Relaxed structures from a DFT study of C on O's site next to La on Al's site in Al2O3 (R-3c)

They can include metastable forms and reference structures, such as a clean host or a free molecule. Learned potentials proposed many of the starting structures, and made any amorphous part.

A periodic cell (Al75CLaO113), relaxed in HSE06:
190
Lattice="4.7529 10.9763 -4.3267 7.1293 -9.6043 -4.3267 -11.8822 -1.372 -4.3267" pbc="T T T"
O -0.74 -1.499 -11.887
O 1.648 0.101 -11.907
O -0.9 1.373 -11.924
Al -0.004 -0.008 -11.056
Al -0.003 -2.749 -10.568
Al -2.369 1.372 -10.581
Al 2.381 1.369 -10.552
O -3.997 -1.27 -9.755
O -1.648 2.854 -9.754
O -1.633 -5.357 -9.709
O -3.827 -4.115 -9.729
O 0.915 -4.121 -9.729
O -1.645 -2.865 -9.73
O 3.085 -2.845 -9.744
O 0.727 -1.261 -9.74
O 5.47 -1.257 -9.747
O -1.447 -0.001 -9.748
O 3.295 -0.002 -9.738
O -4.003 1.256 -9.742
O 0.727 1.257 -9.747
O 5.481 1.259 -9.737
O 3.109 2.857 -9.744
O -3.827 4.109 -9.736
O 0.926 4.111 -9.743
O -1.659 5.386 -9.731
Al -4.775 -5.454 -8.855
Al 0.035 -5.492 -8.868
Al -2.36 -1.373 -8.897
Al 2.372 -1.363 -8.885
Al 7.114 -1.367 -8.9
Al -4.731 2.731 -8.893
Al -0.003 2.742 -8.908
Al 4.753 2.741 -8.899
Al -2.381 6.864 -8.894
Al -4.747 -8.196 -8.382
Al -2.365 -4.111 -8.386
Al 2.355 -4.093 -8.407
Al -4.728 -0.028 -8.418
Al 0.008 0.005 -8.41
Al 4.747 0.005 -8.408
Al 9.503 -0.009 -8.41
Al -2.381 4.125 -8.424
Al 2.381 4.104 -8.42
Al -4.781 8.206 -8.407
O -0.917 -9.621 -7.562
O -3.092 -8.359 -7.565
O -0.73 -6.766 -7.592
O 1.453 -5.485 -7.562
O -5.485 -4.233 -7.564
O -0.716 -4.236 -7.566
O 3.962 -4.195 -7.554
O -3.076 -2.64 -7.565
O 1.638 -2.624 -7.573
O 6.371 -2.616 -7.588
O -5.57 -1.446 -7.591
O -0.913 -1.372 -7.578
O 3.829 -1.376 -7.59
O 8.582 -1.404 -7.577
O -3.085 -0.121 -7.578
O 1.651 -0.109 -7.576
O 6.411 -0.111 -7.581
O -5.368 1.492 -7.563
O -0.75 1.489 -7.605
O 4.037 1.489 -7.591
O 8.791 1.481 -7.577
O 1.45 2.739 -7.593
O 6.225 2.74 -7.581
O -3.265 2.76 -7.567
O -5.443 4.007 -7.567
O -0.745 4.011 -7.619
O 4.046 4.03 -7.606
O 8.784 4.003 -7.576
O -7.884 5.569 -7.566
O -3.115 5.611 -7.579
O 1.652 5.607 -7.598
O -5.692 6.84 -7.559
O -0.938 6.871 -7.585
O -3.121 8.131 -7.589
O -5.496 -6.74 -7.531
O -3.289 -5.469 -7.542
O -7.469 -0.109 -7.537
O -7.896 2.737 -7.494
Al -0.022 5.499 -6.795
Al -7.137 -6.86 -6.726
Al -2.372 -6.858 -6.723
Al 2.369 -6.862 -6.721
Al -4.712 -2.773 -6.729
Al 0.003 -2.744 -6.726
Al 4.736 -2.727 -6.729
Al 9.493 -2.749 -6.704
Al -6.952 1.412 -6.695
Al -2.374 1.366 -6.737
Al 2.384 1.364 -6.667
Al 7.147 1.367 -6.734
Al -4.752 5.491 -6.725
Al 4.76 5.497 -6.737
Al -2.37 9.598 -6.724
Al -7.042 -1.377 -6.252
Al -2.371 -1.376 -6.254
Al 7.129 -1.376 -6.257
Al -0.031 2.741 -6.293
Al 4.795 2.744 -6.286
Al -2.402 6.872 -6.258
Al 2.356 6.89 -6.274
Al 2.373 -9.596 -6.237
Al -4.76 -5.498 -6.235
Al 0.004 -5.486 -6.238
Al 4.689 -5.44 -6.244
Al 2.38 -1.355 -6.243
Al -4.694 2.764 -6.247
Al 7.121 6.832 -6.244
Al -9.412 2.731 -6.03
O 0.662 4.295 -5.557
O -8.782 -1.456 -5.478
O 3.155 0.092 -5.451
O 0.843 1.36 -5.481
O 3.144 2.712 -5.548
O 3.11 -8.116 -5.4
O 0.921 -6.866 -5.416
O 5.657 -6.826 -5.402
O -1.644 -5.605 -5.418
O 3.083 -5.595 -5.396
O -8.787 -4.014 -5.404
O -4.026 -4.011 -5.406
O 0.723 -4.011 -5.401
O 5.462 -3.99 -5.393
O -6.197 -2.751 -5.401
O -1.461 -2.756 -5.42
O 3.285 -2.736 -5.394
O -4.004 -1.492 -5.393
O 0.711 -1.505 -5.425
O 5.489 -1.49 -5.416
O -6.337 0.108 -5.355
O -1.66 0.114 -5.417
O -8.545 1.293 -5.405
O -3.81 1.378 -5.399
O 5.715 1.369 -5.43
O -6.343 2.625 -5.366
O -1.658 2.652 -5.407
O -4.033 4.246 -5.401
O 5.498 4.226 -5.414
O -1.508 5.502 -5.428
O 3.299 5.534 -5.426
O 5.479 6.733 -5.394
O 0.703 6.764 -5.428
O 3.089 8.342 -5.4
O 0.917 9.608 -5.403
O 7.849 -5.559 -5.25
Al 2.352 4.155 -4.879
Al 4.757 -8.227 -4.566
Al -2.373 -4.123 -4.578
Al 2.362 -4.111 -4.555
Al -0.024 -0.028 -4.607
Al 4.775 0 -4.599
Al -2.418 4.126 -4.562
Al 4.731 8.203 -4.553
Al -9.503 -0.037 -4.515
Al -4.708 -0.002 -4.545
Al -0.109 5.509 -4.155
Al 2.38 -6.864 -4.084
Al -4.757 -2.739 -4.09
Al -0.017 -2.739 -4.08
Al 4.741 -2.734 -4.084
Al -7.092 1.338 -4.057
Al -2.362 1.391 -4.086
Al 4.78 5.453 -4.056
La 2.284 1.635 -3.517
O -0.834 -1.293 -3.264
C 1.472 3.684 -3.254
O 1.653 -5.393 -3.238
O -0.928 -4.113 -3.248
O 3.827 -4.113 -3.236
O -3.124 -2.864 -3.243
O 1.633 -2.908 -3.23
O -5.469 -1.265 -3.231
O 4.025 -1.246 -3.244
O 1.276 -0.302 -3.226
O -3.295 0.017 -3.236
O -5.469 1.256 -3.215
O -0.701 1.29 -3.245
O -3.129 2.859 -3.24
O -1.067 4.204 -3.24
O 1.459 5.321 -3.241
Al 2.377 -1.45 -2.387
Al -2.416 -1.376 -2.404
Al -0.124 2.891 -2.37
Al -0.038 -0.054 -1.926
O 0.786 1.496 -1.169
O -1.656 -0.109 -1.077
O 0.903 -1.402 -1.031

A periodic cell (Al75CLaO113, charge -1, net moment 1 μB), relaxed in HSE06:
190
Lattice="4.7529 10.9763 -4.3267 7.1293 -9.6043 -4.3267 -11.8822 -1.372 -4.3267" pbc="T T T"
O -0.719 -1.456 -11.901
O 1.655 0.12 -11.886
O -0.922 1.387 -11.888
Al 0.003 0.015 -11.064
Al 0.005 -2.729 -10.575
Al -2.371 1.373 -10.583
Al 2.379 1.371 -10.585
O 3.299 -0.011 -9.753
O 5.495 1.255 -9.764
O -1.664 -5.355 -9.708
O -3.843 -4.076 -9.681
O 0.915 -4.116 -9.729
O -1.64 -2.842 -9.728
O 3.072 -2.841 -9.74
O -3.991 -1.273 -9.746
O 0.723 -1.248 -9.735
O 5.491 -1.247 -9.744
O -1.452 0.006 -9.736
O -4.015 1.257 -9.742
O 0.734 1.275 -9.716
O -1.655 2.849 -9.749
O 3.101 2.858 -9.722
O -3.822 4.1 -9.74
O 0.926 4.117 -9.711
O -1.655 5.381 -9.735
Al -4.755 -5.477 -8.876
Al -0.011 -5.494 -8.899
Al -2.366 -1.375 -8.894
Al 2.37 -1.367 -8.898
Al 7.145 -1.37 -8.89
Al -4.757 2.73 -8.889
Al 4.751 2.711 -8.919
Al -0.021 2.757 -8.902
Al -2.368 6.865 -8.892
Al -4.743 -8.215 -8.418
Al -2.381 -4.12 -8.404
Al 2.359 -4.122 -8.41
Al -4.749 -0.014 -8.416
Al -0.004 -0.001 -8.423
Al 4.77 -0.035 -8.442
Al 9.522 0.013 -8.421
Al -2.405 4.117 -8.427
Al 2.38 4.114 -8.411
Al -4.75 8.252 -8.412
O 4.057 1.441 -7.665
O -0.917 -9.599 -7.564
O -3.1 -8.341 -7.552
O -0.728 -6.745 -7.55
O 1.446 -5.489 -7.557
O -5.48 -4.235 -7.553
O -0.733 -4.23 -7.562
O 3.985 -4.223 -7.551
O -3.092 -2.635 -7.557
O 1.632 -2.642 -7.572
O 6.376 -2.603 -7.558
O -5.636 -1.403 -7.579
O -0.921 -1.369 -7.579
O 3.828 -1.393 -7.588
O 8.591 -1.35 -7.573
O -3.107 -0.122 -7.58
O 1.649 -0.139 -7.595
O 6.415 -0.117 -7.584
O -5.478 1.477 -7.577
O -0.752 1.479 -7.588
O 8.793 1.486 -7.579
O -3.304 2.734 -7.577
O 6.234 2.722 -7.586
O -5.426 4.023 -7.567
O -0.768 3.996 -7.629
O 8.775 4.001 -7.577
O -3.112 5.614 -7.583
O -5.659 6.886 -7.555
O -0.93 6.873 -7.576
O -3.101 8.135 -7.573
O -5.483 -6.75 -7.542
O -3.296 -5.477 -7.533
O 1.48 2.765 -7.494
O -7.879 2.881 -7.454
O 4.006 4.006 -7.499
O 1.655 5.57 -7.488
O -7.835 5.658 -7.547
Al 2.42 1.28 -6.756
Al -7.121 -6.874 -6.73
Al -2.377 -6.859 -6.729
Al 2.368 -6.865 -6.734
Al -4.741 -2.754 -6.728
Al -0.018 -2.75 -6.734
Al 4.738 -2.748 -6.721
Al 9.504 -2.716 -6.709
Al 7.174 1.337 -6.733
Al -7.152 1.388 -6.729
Al -2.416 1.354 -6.732
Al -4.744 5.505 -6.721
Al -0.092 5.491 -6.727
Al 4.798 5.553 -6.726
Al -2.37 9.62 -6.743
Al 2.382 -9.604 -6.26
Al -7.112 -1.377 -6.252
Al -2.379 -1.377 -6.254
Al 2.358 -1.443 -6.251
Al -0.098 2.68 -6.277
Al 4.872 2.676 -6.304
Al -9.538 2.772 -6.285
Al 2.379 6.958 -6.27
Al -4.756 -5.493 -6.239
Al -0.001 -5.491 -6.249
Al 4.734 -5.483 -6.245
Al 7.13 -1.377 -6.242
Al -4.761 2.746 -6.243
Al -2.42 6.902 -6.249
Al 7.184 6.872 -6.246
O 0.918 1.335 -5.474
O 3.368 2.206 -5.497
O 3.103 -8.124 -5.409
O 0.908 -6.869 -5.391
O 5.658 -6.855 -5.408
O -1.647 -5.607 -5.385
O 3.093 -5.612 -5.402
O -8.752 -3.988 -5.409
O -4.017 -4.018 -5.382
O 0.73 -4.01 -5.413
O 5.473 -4.004 -5.393
O 3.296 -2.784 -5.408
O -6.194 -2.747 -5.404
O -1.462 -2.745 -5.425
O -8.773 -1.476 -5.409
O -4.019 -1.493 -5.404
O 0.705 -1.499 -5.421
O 5.484 -1.5 -5.406
O 3.095 -0.062 -5.379
O -6.392 0.102 -5.404
O -1.661 0.103 -5.423
O 5.753 1.315 -5.43
O -8.546 1.389 -5.367
O -3.855 1.353 -5.417
O -6.364 2.631 -5.358
O -1.72 2.603 -5.417
O -4.035 4.234 -5.403
O 0.281 4.233 -5.441
O 5.472 4.222 -5.413
O -1.576 5.582 -5.38
O 3.512 5.85 -5.426
O 0.731 6.737 -5.402
O 5.612 6.804 -5.376
O 3.116 8.412 -5.416
O 0.923 9.608 -5.416
O 7.833 -5.573 -5.327
La 2.388 4.038 -4.944
Al 4.76 -8.222 -4.571
Al -2.356 -4.11 -4.57
Al 2.37 -4.13 -4.562
Al -9.504 0.022 -4.585
Al -4.764 -0.009 -4.572
Al -0.011 0.008 -4.569
Al 4.773 -0.028 -4.572
Al -2.395 4.132 -4.567
Al 4.771 8.25 -4.568
Al 2.382 -6.868 -4.095
Al 4.756 -2.758 -4.08
Al -4.75 -2.743 -4.09
Al 0.013 -2.726 -4.102
Al 2.431 1.227 -4.065
Al -7.126 1.377 -4.087
Al -2.401 1.371 -4.092
Al -0.072 5.514 -4.034
Al 4.827 5.569 -4.04
O -0.907 -4.087 -3.297
O 1.663 -2.868 -3.253
O -5.477 -1.267 -3.253
O -0.738 -1.268 -3.255
O 1.436 -0.087 -3.251
O -3.312 -0.002 -3.252
O 1.663 -5.384 -3.248
O 3.84 -4.13 -3.239
O -3.101 -2.845 -3.244
O 4.044 -1.293 -3.225
O -0.78 1.224 -3.246
O 4.107 1.193 -3.239
O -5.483 1.254 -3.234
C 1.705 2.735 -3.154
O -3.131 2.851 -3.249
O -1.001 4.143 -3.22
O 1.541 5.495 -3.147
Al 2.387 -1.394 -2.396
Al -2.367 -1.335 -2.406
Al -0.039 2.743 -2.418
Al 0.01 0.008 -1.926
O 0.932 -1.367 -1.076
O -1.651 -0.09 -1.087
O 0.702 1.455 -1.022

A periodic cell (Al75CLaO113), relaxed in DD-r2SCAN (32.2% exact exchange):
190
Lattice="4.7188 10.8976 -4.2966 7.0782 -9.5354 -4.2966 -11.797 -1.3622 -4.2966" pbc="T T T"
O -0.737 -1.486 -11.805
O 1.633 0.102 -11.825
O -0.897 1.364 -11.84
Al -0.006 -0.007 -10.979
Al -0.005 -2.727 -10.496
Al -2.354 1.364 -10.507
Al 2.361 1.361 -10.48
O -3.803 -4.085 -9.662
O 0.906 -4.09 -9.662
O -1.636 -2.842 -9.663
O 3.062 -2.822 -9.677
O -3.97 -1.26 -9.689
O 0.721 -1.251 -9.673
O 5.429 -1.247 -9.679
O -1.44 0 -9.68
O 3.268 0 -9.671
O -3.976 1.25 -9.674
O 0.72 1.25 -9.679
O 5.439 1.252 -9.67
O -1.638 2.835 -9.686
O 3.085 2.837 -9.677
O -3.803 4.081 -9.668
O 0.916 4.083 -9.675
O -1.649 5.349 -9.663
O -1.623 -5.317 -9.643
Al -4.745 -5.413 -8.792
Al 0.031 -5.45 -8.807
Al -2.346 -1.361 -8.835
Al 2.353 -1.352 -8.823
Al 7.061 -1.357 -8.837
Al -4.699 2.713 -8.831
Al -0.005 2.724 -8.845
Al 4.716 2.723 -8.837
Al -2.366 6.816 -8.831
Al 2.336 -4.063 -8.35
Al -4.696 -0.025 -8.36
Al 0.006 0.006 -8.352
Al 4.711 0.006 -8.351
Al 9.432 -0.008 -8.353
Al -2.365 4.097 -8.366
Al 2.361 4.077 -8.362
Al -4.716 -8.136 -8.324
Al -2.35 -4.08 -8.33
Al -4.75 8.149 -8.35
O -0.747 1.48 -7.552
O -0.742 3.985 -7.564
O 4.015 4.003 -7.554
O -0.912 -9.55 -7.512
O -3.074 -8.297 -7.513
O -5.46 -6.691 -7.479
O -0.728 -6.717 -7.54
O -3.267 -5.429 -7.491
O 1.441 -5.445 -7.511
O -5.449 -4.201 -7.511
O -0.714 -4.203 -7.514
O 3.931 -4.163 -7.501
O -3.056 -2.621 -7.513
O 1.623 -2.605 -7.522
O 6.325 -2.598 -7.535
O -5.528 -1.436 -7.54
O -0.909 -1.361 -7.526
O 3.801 -1.366 -7.537
O 8.519 -1.391 -7.525
O -7.406 -0.105 -7.488
O -3.066 -0.117 -7.526
O 1.638 -0.107 -7.524
O 6.361 -0.109 -7.529
O -5.332 1.484 -7.511
O 4.005 1.479 -7.539
O 8.725 1.471 -7.524
O -7.848 2.72 -7.45
O -3.242 2.743 -7.514
O 1.438 2.721 -7.541
O 6.178 2.722 -7.529
O -5.408 3.981 -7.515
O 8.718 3.976 -7.523
O -7.829 5.531 -7.514
O -3.095 5.572 -7.526
O 1.637 5.567 -7.545
O -5.652 6.793 -7.506
O -0.933 6.824 -7.532
O -3.101 8.075 -7.537
Al -7.088 -6.81 -6.678
Al -2.358 -6.807 -6.676
Al 2.349 -6.811 -6.674
Al -4.68 -2.753 -6.682
Al 0 -2.724 -6.68
Al 4.7 -2.707 -6.682
Al 9.423 -2.728 -6.659
Al -2.358 1.358 -6.69
Al 7.094 1.359 -6.687
Al -4.721 5.454 -6.678
Al -0.023 5.461 -6.745
Al 4.723 5.458 -6.691
Al -2.356 9.531 -6.677
Al -6.906 1.406 -6.649
Al 2.365 1.356 -6.62
Al 2.352 -9.525 -6.195
Al -4.728 -5.457 -6.192
Al 0.001 -5.446 -6.197
Al 4.651 -5.399 -6.201
Al -6.991 -1.365 -6.21
Al -2.357 -1.365 -6.212
Al 7.076 -1.364 -6.215
Al 2.36 -1.345 -6.201
Al -4.662 2.747 -6.205
Al -0.031 2.725 -6.248
Al 4.758 2.725 -6.243
Al -2.386 6.824 -6.215
Al 2.337 6.842 -6.232
Al 7.068 6.784 -6.202
Al -9.355 2.719 -5.996
O 3.119 2.697 -5.51
O 0.66 4.267 -5.517
O 3.084 -8.057 -5.363
O 0.911 -6.816 -5.379
O 5.61 -6.776 -5.363
O -1.635 -5.563 -5.381
O 3.057 -5.553 -5.358
O -8.726 -3.983 -5.367
O -4 -3.982 -5.369
O 0.715 -3.982 -5.365
O 5.419 -3.96 -5.355
O -6.156 -2.73 -5.364
O -1.454 -2.736 -5.384
O 3.258 -2.715 -5.357
O -3.978 -1.479 -5.356
O 0.703 -1.494 -5.389
O 5.449 -1.478 -5.379
O -8.723 -1.44 -5.445
O -1.652 0.113 -5.38
O 3.133 0.091 -5.415
O -8.49 1.289 -5.372
O 0.832 1.347 -5.446
O -3.787 1.371 -5.362
O 5.673 1.361 -5.394
O -1.647 2.635 -5.369
O -4.005 4.217 -5.364
O 5.457 4.197 -5.377
O -1.498 5.464 -5.389
O 3.275 5.498 -5.389
O 0.698 6.717 -5.39
O 5.439 6.688 -5.357
O 3.064 8.283 -5.363
O 0.906 9.54 -5.366
O -6.294 0.109 -5.318
O -6.302 2.61 -5.332
O 7.788 -5.517 -5.214
Al 2.339 4.13 -4.832
Al -0.029 -0.029 -4.576
Al 4.743 0.001 -4.568
Al 4.718 -8.167 -4.532
Al -2.359 -4.093 -4.546
Al 2.342 -4.081 -4.524
Al -9.438 -0.033 -4.483
Al -4.677 -0.001 -4.513
Al -2.401 4.099 -4.529
Al 4.694 8.146 -4.521
Al 2.36 -6.813 -4.057
Al -4.726 -2.718 -4.063
Al -0.02 -2.719 -4.053
Al 4.704 -2.713 -4.056
Al -2.349 1.381 -4.059
Al -0.105 5.468 -4.124
Al -7.045 1.331 -4.031
Al 4.744 5.419 -4.032
La 2.271 1.612 -3.486
O 1.639 -5.354 -3.216
O -0.923 -4.083 -3.226
O 3.797 -4.082 -3.214
O 1.618 -2.888 -3.208
O -3.106 -2.842 -3.22
O -5.433 -1.255 -3.209
O -0.836 -1.286 -3.243
O 3.993 -1.234 -3.222
O 1.258 -0.309 -3.205
O -3.275 0.018 -3.213
O -5.433 1.25 -3.194
O -0.701 1.28 -3.222
O -3.11 2.84 -3.218
C 1.45 3.636 -3.234
O -1.062 4.176 -3.215
O 1.458 5.283 -3.218
Al -2.404 -1.366 -2.386
Al 2.356 -1.442 -2.37
Al -0.134 2.866 -2.35
Al -0.044 -0.057 -1.913
O 0.774 1.485 -1.159
O -1.649 -0.106 -1.069
O 0.893 -1.391 -1.023

A periodic cell (Al75CLaO113, charge -1, net moment 1 μB), relaxed in DD-r2SCAN (32.2% exact exchange):
190
Lattice="4.7188 10.8976 -4.2966 7.0782 -9.5354 -4.2966 -11.797 -1.3622 -4.2966" pbc="T T T"
O -0.716 -1.442 -11.817
O 1.642 0.121 -11.802
O -0.916 1.379 -11.804
Al 0.002 0.017 -10.985
Al 0.004 -2.708 -10.5
Al -2.355 1.364 -10.509
Al 2.361 1.363 -10.511
O 0.906 -4.084 -9.661
O -1.629 -2.819 -9.658
O 3.049 -2.818 -9.672
O -3.962 -1.263 -9.677
O 0.716 -1.238 -9.666
O 5.451 -1.236 -9.676
O -1.443 0.008 -9.666
O 3.274 -0.009 -9.684
O 5.455 1.249 -9.695
O -3.987 1.251 -9.673
O -1.644 2.83 -9.68
O 3.078 2.838 -9.653
O -3.797 4.072 -9.671
O -1.644 5.344 -9.666
O -1.653 -5.314 -9.639
O -3.817 -4.045 -9.613
O 0.729 1.269 -9.647
O 0.918 4.089 -9.642
Al 4.717 2.692 -8.854
Al -0.013 -5.453 -8.835
Al -4.721 -5.436 -8.813
Al -2.35 -1.363 -8.83
Al 2.352 -1.356 -8.835
Al 7.092 -1.359 -8.826
Al -4.725 2.712 -8.825
Al -0.023 2.739 -8.838
Al -2.353 6.818 -8.828
Al -4.711 -8.155 -8.359
Al 2.34 -4.091 -8.351
Al -4.717 -0.013 -8.357
Al -0.005 0 -8.364
Al 4.735 -0.034 -8.383
Al 9.452 0.015 -8.362
Al -2.39 4.089 -8.368
Al 2.362 4.087 -8.353
Al -4.717 8.195 -8.354
Al -2.365 -4.089 -8.345
O 4.027 1.431 -7.611
O -0.765 3.97 -7.576
O -0.911 -9.527 -7.51
O -3.08 -8.279 -7.498
O -5.445 -6.7 -7.488
O -0.724 -6.696 -7.496
O -3.273 -5.436 -7.479
O 1.435 -5.448 -7.503
O -5.442 -4.203 -7.499
O -0.73 -4.198 -7.508
O 3.954 -4.191 -7.497
O -3.072 -2.615 -7.502
O 1.618 -2.623 -7.518
O 6.328 -2.583 -7.505
O -5.595 -1.392 -7.525
O -0.915 -1.357 -7.524
O 3.8 -1.382 -7.535
O 8.529 -1.339 -7.519
O -3.087 -0.119 -7.525
O 1.635 -0.137 -7.541
O 6.368 -0.113 -7.53
O -5.441 1.467 -7.523
O -0.749 1.469 -7.534
O 8.729 1.477 -7.525
O -3.281 2.716 -7.524
O 6.188 2.704 -7.532
O -5.389 3.996 -7.513
O 8.71 3.975 -7.523
O -7.779 5.621 -7.492
O -3.092 5.575 -7.529
O -5.619 6.84 -7.501
O -0.924 6.825 -7.522
O -3.08 8.079 -7.52
O 1.47 2.748 -7.438
O -7.822 2.863 -7.4
O 3.973 3.98 -7.441
O 1.643 5.529 -7.432
Al -7.071 -6.824 -6.682
Al -2.361 -6.808 -6.68
Al 2.349 -6.815 -6.685
Al -4.708 -2.733 -6.679
Al -0.019 -2.729 -6.685
Al 4.703 -2.727 -6.673
Al 9.436 -2.695 -6.661
Al -2.401 1.345 -6.683
Al 2.402 1.269 -6.707
Al 7.122 1.329 -6.684
Al -7.103 1.379 -6.681
Al -4.712 5.467 -6.673
Al -0.096 5.453 -6.678
Al 4.764 5.517 -6.676
Al -2.355 9.554 -6.694
Al 4.838 2.656 -6.259
Al 2.363 -9.534 -6.216
Al -4.723 -5.452 -6.195
Al -0.002 -5.45 -6.205
Al 4.698 -5.442 -6.201
Al -7.062 -1.366 -6.208
Al -2.363 -1.366 -6.21
Al 2.34 -1.433 -6.208
Al 7.078 -1.366 -6.199
Al -4.729 2.728 -6.199
Al -0.101 2.66 -6.232
Al -9.469 2.755 -6.244
Al 7.133 6.825 -6.203
Al -2.405 6.855 -6.206
Al 2.362 6.913 -6.225
O 3.348 2.183 -5.456
O 3.079 -8.065 -5.37
O 0.899 -6.818 -5.352
O 5.614 -6.804 -5.368
O 3.069 -5.57 -5.363
O -8.69 -3.958 -5.37
O 0.724 -3.981 -5.374
O 5.433 -3.975 -5.354
O 3.27 -2.763 -5.369
O -6.151 -2.725 -5.365
O -1.454 -2.724 -5.385
O -8.711 -1.463 -5.37
O -3.991 -1.48 -5.365
O 0.699 -1.486 -5.383
O 5.444 -1.488 -5.367
O -6.348 0.102 -5.365
O -1.65 0.103 -5.383
O -3.831 1.344 -5.378
O 0.91 1.325 -5.437
O 5.711 1.305 -5.392
O -1.711 2.585 -5.378
O -4.008 4.205 -5.364
O 0.269 4.203 -5.401
O 5.43 4.193 -5.373
O 3.489 5.819 -5.385
O 0.725 6.689 -5.363
O 3.094 8.355 -5.377
O 0.914 9.541 -5.377
O -1.637 -5.564 -5.345
O 7.776 -5.531 -5.29
O -3.989 -3.989 -5.342
O 3.072 -0.065 -5.341
O -8.488 1.381 -5.329
O -6.319 2.614 -5.32
O -1.57 5.546 -5.34
O 5.574 6.759 -5.337
La 2.369 4.012 -4.928
Al -9.437 0.024 -4.552
Al 4.724 -8.161 -4.537
Al -2.34 -4.079 -4.535
Al 2.352 -4.099 -4.528
Al -4.732 -0.008 -4.538
Al -0.012 0.009 -4.535
Al 4.739 -0.027 -4.539
Al -2.38 4.103 -4.533
Al 4.736 8.194 -4.534
Al 2.363 -6.817 -4.066
Al -4.717 -2.722 -4.061
Al 0.013 -2.704 -4.073
Al 4.721 -2.737 -4.052
Al -7.076 1.369 -4.059
Al -2.386 1.362 -4.063
Al 2.415 1.217 -4.039
Al -0.074 5.475 -4.005
Al 4.79 5.533 -4.01
O -0.901 -4.055 -3.273
O 1.65 -5.344 -3.224
O 3.812 -4.099 -3.215
O -3.08 -2.822 -3.22
O 1.65 -2.845 -3.23
O -5.439 -1.256 -3.229
O -0.735 -1.258 -3.232
O 4.014 -1.284 -3.201
O 1.426 -0.086 -3.229
O -3.289 0 -3.228
O -5.446 1.247 -3.21
O -0.777 1.217 -3.221
O 4.077 1.185 -3.215
O -3.112 2.831 -3.225
O -0.996 4.115 -3.195
C 1.689 2.717 -3.138
O 1.529 5.459 -3.125
Al 2.369 -1.382 -2.378
Al -2.351 -1.323 -2.388
Al -0.041 2.726 -2.397
Al 0.008 0.01 -1.913
O 0.923 -1.354 -1.067
O -1.64 -0.086 -1.078
O 0.695 1.447 -1.015
